crystal, space group, case, method, remark, γ_surf [J/m^2]
WGeSi, I4mm, "(110) surface plane, 4.6 Å film", rev-vdW-DF2, doubtful: it includes the strain energy of another functional's geometry, 2.05
CaGa2Sb2, R-3m, "(11-20) surface plane, 4.4 Å film", rSCAN, doubtful: it includes the strain energy of another functional's geometry, 0.52